Simulation summary

Formula	Space group	System	Theory	Remark	Result
Re$_3$As$_2$S$_3$	No. 189	neutral antisite sulfur on the rhenium sublattice, periodic cell with 24 atoms	DFT-PBEsol	-	mean density of states in a window of roughly ±0.4 eV centred on E_F 0.569 states/eV per atom
α-tin	-	substitutional As atom (As_Sn), 1 out of 32	DFT-PBE	-	mean density of states in a window of roughly ±0.4 eV centred on E_F 0.142 states/eV per atom
Ca1 Co4 O8	R-3m	Cl replacing O (Cl_O) (site 2 of 2), 1 out of 16	DFT-PBE	doubtful	mean density of states in a window of roughly ±0.4 eV centred on E_F 0.499 states/eV per atom; near-E_F spin polarization -30.62 %; net magnetic moment of the simulation cell (spin only) 1.765 Bohr magnetons
Hf3VO8	C222	-	DFT-r2SCAN	doubtful	mean density of states in a window of roughly ±0.4 eV centred on E_F 0.280 states/eV per atom; near-E_F spin polarization 100 %
C2 Hf1 Ta1	R-3m	Cl replacing C (Cl_C), 12.5% Cl substitution	DFT (LDA)	-	mean density of states in a window of roughly ±0.4 eV centred on E_F 0.214 states/eV per atom
GeSb2Te4	R-3m	Al substituting for Ge, 1 in 4	DFT-PBEsol	-	mean density of states in a window of roughly ±0.4 eV centred on E_F 0.458 states/eV per atom
N2 Ru1 W1	P3m1	-	DFT-PBEsol	-	mean density of states in a window of roughly ±0.4 eV centred on E_F 0.533 states/eV per atom
Hf2 N4 Ti1 Zr1	I4/mmm	O replacing N (O_N) (next to 2 Hf, 2 Ti and 2 Zr), 1 out of 16	DFT-PBE	-	mean density of states in a window of roughly ±0.4 eV centred on E_F 0.370 states/eV per atom
YSc3In2P2N4	C2/m	-	DFT (LDA)	-	mean density of states in a window of roughly ±0.4 eV centred on E_F 0.159 states/eV per atom
Cd1 Pd5 Se1	P4/mmm	Pt replacing Pd (Pt_Pd) (11-fold site), 5% Pt substitution	DFT-r2SCAN	-	mean density of states in a window of roughly ±0.4 eV centred on E_F 0.342 states/eV per atom
FeSb2 (iron diantimonide)	I4/mcm	Co replacing Fe (Co_Fe), 1 out of 8	DFT-PBEsol	-	mean density of states in a window of roughly ±0.4 eV centred on E_F 0.843 states/eV per atom; near-E_F spin polarization -1.64 %; net magnetic moment of the simulation cell (spin only) 1.106 Bohr magnetons; largest local spin magnetic moment μ_spin 1.414 Bohr magnetons
Ge1 Si1 W1	Cm	Sb replacing Ge (Sb_Ge) (site 3 of 5), 20% Sb substitution	DFT-r2SCAN	-	mean density of states in a window of roughly ±0.4 eV centred on E_F 0.189 states/eV per atom
MnTe2 (manganese ditelluride)	Pa-3	Bi replacing Te (Bi_Te), 12.5% Bi substitution	revTPSS	-	mean density of states in a window of roughly ±0.4 eV centred on E_F 0.561 states/eV per atom; near-E_F spin polarization -8.11 %; net magnetic moment of the simulation cell (spin only) 13.56 Bohr magnetons; largest local spin magnetic moment μ_spin 3.582 Bohr magnetons
CuO (cupric oxide)	P4_2/mmc	-	AM05	-	mean density of states in a window of roughly ±0.4 eV centred on E_F 0.559 states/eV per atom
AlB2-type TaB2	P6/mmm	-	DFT (LDA)	-	mean density of states in a window of roughly ±0.4 eV centred on E_F 0.309 states/eV per atom
Ge2SbGaTe5	P3m1	neutral Ge-on-Te antisite (next to 3 Sb), 36-atom cell	DFT (LDA)	-	mean density of states in a window of roughly ±0.4 eV centred on E_F 0.364 states/eV per atom